compound, symmetry, case, theory, remark, result
step H2O* + I* → HI* + OH* on θ-CuAl2(101) terminated by Al/Cu, -, -, r2SCAN+rVV10//rev-vdW-DF2, the same calculation in rev-vdW-DF2 missed its lab check, activation barrier from the separately adsorbed reactants 0.98 eV
(CH3)2NNH2(ads) → CH3N(CH2)NH2(ads) + H(ads) on Mo(110) at a C6H6 precoverage of 1.7 nm⁻², -, A = 1.75 nm², rev-vdW-DF2, this method missed its lab check on clean surfaces' barriers; the clean surface's cell may differ in width, "energy of the transition state less that on the clean surface, both relative to the gas 0.28 eV"
"hydroxylated (101) surface of α-cristobalite SiO2, 4.9 OH nm⁻², all single silanols", -, "reaction O-Sb(NMe2)2* + H → O-Sb(NMe2)(NMeCH2)* + H2 (hydrogen abstraction by a radical; following O-H* + Sb(NMe2)3 → O-Sb(NMe2)2* + HNMe2; the grafted Sb is bonded to one O of the surface), surface supercell of 1.63 nm²", transition-state theory on ωB97M-V//r2SCAN+rVV10, not checked against measurements, "log10 of the rate of crossing the barrier in s⁻¹ (from the gas at 1 Torr, per free site, 100 °C) 2.7; log10 of the rate of crossing the barrier in s⁻¹ (from the gas at 1 Torr, per free site, 200 °C) 3.2; log10 of the rate of crossing the barrier in s⁻¹ (from the gas at 1 Torr, per free site, 300 °C) 3.6; log10 of the rate of crossing the barrier in s⁻¹ (from the gas at 1 Torr, per free site, 400 °C) 3.8"
Si vacancy with added 2 H near the interface of pseudomorphic Si0.75Ge0.25 on Si(001), -, "in the silicon, 3.4 Å away from interface 1", DFT (r2SCAN), one site in one model; a nearby site is lower; a lower state of another sort isn't counted; not checked against measurements, binding energy (positive if bound) relative to 2 free H atoms (charge 0 before and after) 6.17 eV; binding energy (positive if bound) relative to 2 free H atoms (Fermi level at the VBM of Si0.75Ge0.25) 6.17 eV
4-atom Ni nucleus on a Pt(111) substrate, -, "lowest-energy isomer identified, without surface reaction", RPBE, the same calculation in r2SCAN+rVV10 missed its lab check, binding energy per atom against isolated adatoms (positive if bound) 0.19 eV; energy to detach one atom as an isolated adatom 0.25 eV; energy per atom relative to the bulk metal 0.56 eV; binding energy per atom against free atoms (positive if bound) 3.58 eV; energy to split into adsorbed clusters of 2 and 2 atoms 0.58 eV
amorphous InGaZnO4 with 6.9 OH per nm², -, "band of the torsion of OH bonded to Ga (one mode per cell) at the reacting site before the step O-H* + O-AlMe2* → (O)2AlMe* + CH4 (earlier: AlMe3 monomer binds at O-H and loses Me as CH4), 1.2 nm² cell", rev-vdW-DF2, "such values missed their lab check in r2SCAN+rVV10; one small patch, and a learned potential made the glass", harmonic wavenumber 363 cm-1
the reaction CHCHCHC* → CHCHC* + CH* on Mo/Si-terminated tetragonal MoSi2(110), -, -, rev-vdW-DF2, -, C-C distance in the transition state (breaking bond) 2.14 Å; magnitude of the transition state's imaginary frequency (rigid slab) 329 cm-1; net Bader charge on the adsorbate in the transition state -3.15 e; zero-point correction to the forward barrier -0.12 eV
gas-phase dissociative ionization e⁻ + YCl3(PMe3) → YCl2(PMe3) + Cl⁺ + 2 e⁻, -, -, r2SCAN-D4//ωB97X-D3(BJ), not checked against measurements, thermochemical threshold energy at 0 K 18.78 eV
"F-adsorbed Si(111) (θ = 1.3 F/nm², clean starting surface: 2×2 with adatoms and rest atoms)", -, "removal of one surface atom as SiF2(g), cell area 1.53 nm²", RPBE//r2SCAN+rVV10, not checked against measurements; an upper bound, "removal energy (at the easiest site found, with any ligands taken from the surface) 3.08 eV"
"ZrO2 + 6.25 at.% Ca + 6.25 at.% Mo (cation basis), orthorhombic Pbca, antipolar", -, "zero pressure, one Zr28Ca2Mo2O64 SQS", DFT (r2SCAN), not checked against measurements, shortest edge of the pseudocubic cell 5.052 Å; middle edge of the pseudocubic cell 5.109 Å; longest edge of the pseudocubic cell 5.265 Å
Cu, Fm-3m, "atomic Si_ads on the (111) face, Si adsorbed at a mid-terrace hcp site, coordinated to 3 terrace Cu atoms, on unreconstructed stepped (557) with 12.4 Å terraces and close-packed, square-microfacet A steps, one Si every 7.6 Å along the step direction", DFT (PBEsol), -, height above the unrelaxed terrace 1.66 Å; shortest Si-Cu distance 2.27 Å
reaction Ni(iPr-dad)2(g) + 2 H2(g) → Ni(s) + 4 C2H4(g) + 4 HCN(g) + 4 CH4(g), -, "iPr-dad: 1,4-diisopropyl-1,4-diazabutadiene", optB88-vdW//rev-vdW-DF2, "this method missed its lab check, putting depositions too far uphill", electronic reaction energy 6.24 eV; reaction free energy with each gas at 1 bar (200 °C) -1.60 eV; reaction free energy with each gas at 1 bar (300 °C) -3.10 eV; reaction free energy with each gas at 1 bar (400 °C) -4.59 eV
α-Al2O3, R-3c, "Mg on Al's site next to interstitial H, net spin 2 μB at charge +2 and 1 μB at charge +1", DD-r2SCAN + one-dimensional multiphonon theory with HSE06 coupling, "it has rearranged away from the named sites; one charge is never the lowest (negative U); such values missed their lab check badly, and real capture can be far faster", direct multiphonon capture cross-section at 300 K (hole capture at charge +1) 1.7e-17 cm²
2H-WS2, -, "defect pair of Ta substituting for W and Cl substituting for S (TaW–ClS), 2H polytype, at the measured lattice, charge 0, atom: Ta with 5 S at 2.42 to 2.43 Å and 1 Cl at 2.50 Å, part of the defect", DFT (r2SCAN), -, Bader charge of Ta (ground state) 1.71 e
monoclinic HfO2, P2_1/c, "defect pair of Nb substituting for Hf and F substituting for O (NbHf–FO), net charge -1, electron spin 1/2, host O site with 3 bonds to Hf averaging 2.08 Å, symmetry close to C1", hybrid DFT (HSE06), this charge is never the stable one, net spin on all the F atoms 0.01 electrons; net spin on all the Hf atoms -0.12 electrons; net spin on all the Nb atoms 0.97 electrons; net spin on all the O atoms 0.13 electrons
O vacancy near the o-Hf0.5Zr0.5O2(100)/a-Al2O3 interface, -, "0.8 Å into the orthorhombic Hf0.5Zr0.5O2 from interface 1, total charge +1, reaction: H in the O vacancy → the vacancy + H on a nearby anion", hybrid DFT (HSE06), one path at one site in one model; a higher saddle may be missing; not checked against measurements, forward barrier 3.71 eV